Compound; Space group; Method; Lightness (L*); a* coordinate in CIELAB color space; b* coordinate in CIELAB colour space; C*_ab
BaPd3In2; Cmcm; r²SCAN; 80; 0.00; 7; 7
TaVGe; P-62m; r²SCAN; 80; -2; 2; 3
Y2Ir3CuGa4; P-4m2; r²SCAN; 77; 6; -1; 6
ScPdGa; P63/mmc; r²SCAN; 75; 4; 5; 6
WRh2; Pnma; r²SCAN; 83; 0.00; 0.00; 1
MgIrCu; Imma; r²SCAN; 79; 1; 0.00; 1
SrMgRhZn; R3m; r²SCAN; 80; 1; -2; 3
LaPtGe2; Cmcm; r²SCAN; 74; -1; 3; 3
CaAu4Ga4; P42/nmc; r²SCAN; 86; 0.00; 4; 4
LaAg2SnGe; I4mm; r²SCAN; 76; -1; 0.00; 1
Ca2Cu4InSn3; P-4m2; r²SCAN; 78; 6; 11; 12
Y3Mg3CuAg2; P-62m; r²SCAN; 85; 0.00; 8; 8
Rh6CuAl5; Cmmm; r²SCAN; 77; 1; 0.00; 1
Hf3Pd3Al2; P63/mcm; r²SCAN; 79; -4; 2; 4
La6Zn7; R-3m; r²SCAN; 87; -1; 3; 3
Nb2CuC; P63/mmc; r²SCAN; 75; 4; 2; 4
V2NiGa; Immm; r²SCAN; 77; 0.00; -1; 1
Mg3NiPd2In3; P-62m; r²SCAN; 83; 5; 5; 7
La4SiSbS2; P2/m; r2SCAN+rVV10; 61; 0.00; -4; 4
Ca2PdP; P21/m; r²SCAN; 72; -5; 3; 6
FeNi2RhN; P4/mmm; r²SCAN; 77; 1; 4; 4
TaNbPd2B2; Amm2; r²SCAN; 79; -2; 2; 2
Ni2PtSb6; P-31m; r²SCAN; 86; -2; -1; 2
SrNi4Al8; I4/mmm; r²SCAN; 75; 0.00; -7; 7
TaFe2Ru; F-43m; r²SCAN; 79; 3; -3; 5
Nb6Mo5Si; Immm; r²SCAN; 82; 0.00; 3; 3
Rh3BiTe; Pmc21; r²SCAN; 80; 0.00; 4; 4
Pt9GaAl2; P4/mmm; r²SCAN; 83; 0.00; -3; 3
La3Co4Sn13; Pm-3n; r²SCAN; 82; -1; 3; 4
YMg9Pd2; I41/amd; r²SCAN; 86; 3; 6; 6
CaCuSn; Pnma; r²SCAN; 77; -5; -2; 5
Mg6Cu7; R-3m; r²SCAN; 91; -2; 6; 6